Simulation summary

Within r²SCAN, F as an interstitial at the interface of SiO2 on Si(001), abrupt model (0.84×10¹⁴ per cm²) (remark: another sort of site lies lower; includes band bending; an idealized interface; this method failed its lab check) is found to have an upward shift of the SiO2 band edges relative to silicon caused by the dopant of 0.24 eV. the TiO2-terminated SrTiO3(001)–Co(0001) interface was studied in r2SCAN+rVV10, where its equilibrium interfacial distance d0 equals 1.86 Å. Within r2SCAN+rVV10 with HSE06 band edges, Nb(110) on ZrO2(−111) (baddeleyite structure) is found to have an n-type barrier height of 1.26 eV. the rutile-type SiO2(110)–Pt3Sn(111) interface was studied in r2SCAN+rVV10, where its equilibrium interfacial distance d0 equals 2.18 Å. Within r2SCAN+rVV10 with HSE06 band edges, the V2O5(001)–Pd(111) interface is found to have an n-type barrier height of 0.55 eV. Within r2SCAN+rVV10 with HSE06 band edges, Pbcm CaNb2O4(010) on Pnnm FeAs2(010) is found to have a valence band step from the substrate to the film of 0.79 eV and a conduction band step from the substrate to the film of 1.56 eV. Within r2SCAN with HSE06 band edges, a film of WNi4 on GaSb(001) (remark: this method failed its lab check) is found to have an n-type barrier height of 0.46 eV and a p-type barrier height of 0.07 eV. Within r2SCAN+rVV10 with HSE06 band edges, the ZrO2(100) (P4_2/nmc)/Gd2Sn2O7(110) (Fd-3m) heterojunction (remark: 4f levels left out) is found to have a valence band step from the substrate to the film of 0.46 eV and a conduction band step from the substrate to the film of 1.60 eV. a ZrB12(111) (Fm-3m) contact to MoSe2(0001) (P6_3/mmc) was studied in r2SCAN+rVV10 with HSE06 band edges (remark: this method failed a lab check: a barrier's change between two metals on one substrate), where its n-type barrier height equals 1.22 eV and its p-type barrier height equals 0.18 eV. Within r2SCAN+rVV10, NbP(101) (I4_1md) on AgCu2PS4(110) (Pmn2_1) is found to have a d_min (film–substrate) of 2.19 Å and an interfacial dipole of -0.50 eV. Within r2SCAN+rVV10, P4/nmm LaCuOS(101) on P3121 Te(10-10) is found to have an interface separation energy of 0.47 J m-2, a d_min (film–substrate) of 2.70 Å and an interfacial dipole of -1.37 eV. Within r2SCAN+rVV10, MgO(100) (Fm-3m) on SnO(001) (P4/nmm) is found to have an interface separation energy of 0.29 J m-2, a d_min (film–substrate) of 3.53 Å and an interfacial dipole of -0.33 eV.